Computed values

Within PBEsol+D3(BJ), GaBNP [P-6m2] is found to have a theoretical VBM–CBM gap of 0.0 eV.

A (110)-oriented slab of Ni2ZnGa (approximately 8 Å thick) was studied in PBE, where its theoretical VBM–CBM gap equals 0.0 eV.